First-principles data

Q: What does HSE06 hybrid DFT give for N6Ta3TiV2 [R32, no. 155]?
A: The theoretical band gap is 0.00 eV.

Q: What does r2SCAN+D3(BJ) give for Ge3S4Se2 [C2/m, no. 12]?
A: The mean distance between the germanium site and the 6 closest atoms is 2.453 Å.

Q: What does HSE06 hybrid DFT give for Cu4MgSn [F-43m, no. 216] (remark: without LO-TO splitting)?
A: The highest phonon wavenumber at q = 0 (without LO–TO splitting) is 296 1/cm.

Task: estimate the HISS result for Ga3Ni2Ru [P4/mmm, no. 123].
Answer: theoretical band gap 0.00 eV

Task: estimate the PBEsol+DMFT result for V3N [P6322] (on the lattice of W3N).
Answer: largest persistent d-electron local moment in the paramagnet 0.350 Bohr magnetons, max. instantaneous d moment 1.952 Bohr magnetons and m*/m_band 1.486

Task: estimate the r2SCAN+D3(BJ)-ATM result for AgClSSr [P4/nmm, no. 129] (-2.4% [001] uniaxial strain).
Answer: strain-induced change in total energy 1.647 meV atom⁻¹ and axial stress under uniaxial loading (tensile positive) -0.943 GPa

Q: What does r2SCAN meta-GGA give for AlO6RuSr2 [Fm-3m, no. 225] ((001) in-plane biaxial strain of +0.5%) (remark: not the ground state)?
A: The net spin moment is 0.30 Bohr magnetons per atom.

Q: What does DFT (PBEsol) give for ordered Cd0.2Zn0.8Se0.6Te0.4 [R3m, no. 160]?
A: The softest optical mode frequency at q = 0 (negative if unstable) is 24.85 1/cm.

Task: estimate the DFT (PBEsol) result for GeIn2MgN4 [I-42m, no. 121].
Answer: bulk elastic modulus 144 GPa

Task: estimate the r2SCAN meta-GGA result for ordered YHf0.5Ti1.5Ir2 [C222, no. 21].
Answer: density of electronic states g(E) within roughly 0.4 eV on either side of the Fermi level 0.830 states/eV per atom, Γ-point frequency of the computational cell's topmost phonon branch 321.2 1/cm and energy of mixing ΔE_mix (reference states: YTi2Ir2 and YHf2Ir2, both in space group I4/mmm) 12.36 meV atom⁻¹

Task: estimate the r2SCAN meta-GGA result for HfTi5Mo2Ga4 [C2/m] (+1.6% biaxial strain in the (001) plane).
Answer: theoretical band gap 0.00 eV

Q: What does PET-OMAD-S (machine-learned potential) give for ClHfS2Tl [P2_1/m, no. 11] (-3% [010] uniaxial strain)?
A: The V/N is 25.1 A^3/atom.

Task: estimate the MACE-MPA-0 (machine-learned potential) result for B2NP [P3m1, no. 156].
Answer: softest optical mode frequency at q = 0 (negative if unstable) 270.1 1/cm

Q: What does HSE06 hybrid DFT give for MgCd5S4Se2 [Cm]?
A: The Γ-point frequency of the computational cell's topmost phonon branch is 319.1 1/cm.

Task: estimate the DFT (PBEsol) result for Hg7Sn [Fm-3m, no. 225].
Answer: density of electronic states g(E) within roughly 0.2 eV on either side of the Fermi level 0.323 states/eV per atom

Task: estimate the r2SCAN meta-GGA result for PbCl2 [P21/m] (+1.5% biaxial strain in the (100) plane).
Answer: softest optical mode frequency at q = 0 (negative if unstable) 36.88 1/cm

Q: What does r2SCAN meta-GGA give for ordered Mg0.5Zn0.5S0.75Te0.25 [R3m, no. 160] ((0001) in-plane biaxial strain of -0.75%)?
A: The softest optical mode frequency at q = 0 (negative if unstable) is 33.57 1/cm.

Task: estimate the PET-OMAD-S (machine-learned potential) result for Ga6NP4As [P3m1].
Answer: bulk elastic modulus 83 GPa

Task: estimate the HSE06 hybrid DFT result for Al2As3In2N [Amm2, no. 38] (remark: doubtful: it includes the strain energy of another functional's geometry).
Answer: formation energy -0.35 eV/atom

Task: estimate the r2SCAN meta-GGA result for CaHfNa2Te4 [P2/m, no. 10] ((001) in-plane biaxial strain of -2.4%).
Answer: V/N 29.7 A^3/atom

Task: estimate the r2SCAN meta-GGA result for monoclinic wolframite NbO4Sc (+2% [001] uniaxial strain).
Answer: strain-induced change in total energy 3.135 meV atom⁻¹ and axial stress under uniaxial loading (tensile positive) 4.344 GPa

Task: estimate the HISS+SOC result for NbAl3 [Pm-3m] (remark: doubtful: the k-mesh, or the interpolation on it, may be too coarse).
Answer: density of electronic states g(E) within roughly 0.2 eV on either side of the Fermi level 0.445 states/eV per atom and ⟨vF⟩ 5.789 10⁵ m/s

Q: What does DFT (PBEsol) give for Li2Ta2SeS3 [P3m1]?
A: The V/N is 15.8 A^3/atom.

Task: estimate the DFT (PBEsol) result for LuRu [Pm-3m, no. 221].
Answer: formation energy -0.36 eV/atom